First-principles data

hybrid DFT (HSE06) predicts that a (001) film of Mg2Pd4Sn3 (about 9 Å thick ({0001} on the underlying hexagonal axes), with Ga for the outermost Sn) has a calculated band gap E$_g$ of 0.0 eV. TM gives LaRhGe (C2/m, #12) a calculated band gap E$_g$ of 0.0 eV. DFT (LDA) predicts that titanium monotelluride (P4/nmm, #129) has a calculated band gap E$_g$ of 0.0 eV. In experiments on Cs2SnCl2I2 (I4/mmm), the optical gap is 2.62 eV (powder, diffuse reflectance). TM predicts that Cs$_2$SnCl$_2$I$_2$ (I4/mmm, #139) has a calculated band gap E$_g$ of 1.6 eV. DFT (r2SCAN) gives the (010) surface of Be2HgZnSe4 (Cm) (9.7 Å film) a calculated band gap E$_g$ of 2.1 eV. DFT-PBEsol gives Ce2Br5 (P21/m) a calculated band gap E$_g$ of 0.0 eV. hybrid DFT (HSE06) predicts that the (100) facet of ScFeSi (I4/mmm, #139) (d$_{slab}$ = 7.7 Å) has a calculated band gap E$_g$ of 0.0 eV. WC gives Rh2AgZn3 (P4/mmm) a calculated band gap E$_g$ of 0.0 eV. hybrid DFT (HSE06) predicts that the (100) facet of CsAgS$_3$ (C2/c, #15) (d$_{slab}$ = 11.2 Å) has a calculated band gap E$_g$ of 0.2 eV. optB86b-vdW predicts that the (010) facet of NbPdSi (Pnma, #62) (d$_{slab}$ = 9.4 Å) has a calculated band gap E$_g$ of 0.0 eV. DFT (r2SCAN) gives the (10-10) surface of Fe3As (P63/mmc) (4.3 Å film) a calculated band gap E$_g$ of 0.0 eV. hybrid DFT (HSE06) predicts that BaGaSbF (P4/nmm) has a calculated band gap E$_g$ of 0.0 eV.